DFT results

- PtGeS [P213]: DFT-r2SCAN CBM effective mass 1.59 m_0